DFT-r2SCAN run on AsFeHf (space group No. 62) finished: modulus of elasticity in shear = 77 GPa, tensile modulus = 196 GPa
DFT-r2SCAN run on AlCuPt4 (space group No. 65) finished: modulus of elasticity in shear = 79 GPa, tensile modulus = 212 GPa
r2SCAN+rVV10 run on O5TiTl2 (space group No. 62) finished: modulus of elasticity in shear = 57 GPa, tensile modulus = 153 GPa
DFT-r2SCAN run on B2C2W3 (space group No. 194) finished: modulus of elasticity in shear = 265 GPa, tensile modulus = 641 GPa
DFT-r2SCAN run on UPt3 (space group P63/mmc) finished: modulus of elasticity in shear = 43 GPa, tensile modulus = 120 GPa
DFT-r2SCAN run on Nb4SbSi2Ti (space group No. 140) finished: modulus of elasticity in shear = 112 GPa, tensile modulus = 280 GPa
DFT-r2SCAN run on wurtzite AlP (space group P63mc) finished: modulus of elasticity in shear = 50 GPa, tensile modulus = 126 GPa
DFT-r2SCAN run on BFe4Ga4 (space group No. 124) finished: modulus of elasticity in shear = 37 GPa, tensile modulus = 97 GPa
r2SCAN+rVV10 run on GeK2MgTe4 (space group No. 121) finished: modulus of elasticity in shear = 13 GPa, tensile modulus = 33 GPa
DFT-r2SCAN run on CIn2Mo2 (space group No. 194) finished: modulus of elasticity in shear = 77 GPa, tensile modulus = 197 GPa
DFT-r2SCAN run on BiGdO18V6 (space group No. 1) finished: modulus of elasticity in shear = 19 GPa, tensile modulus = 49 GPa
DFT-r2SCAN run on C2Ir2Ti3 (space group No. 166) finished: modulus of elasticity in shear = 141 GPa, tensile modulus = 355 GPa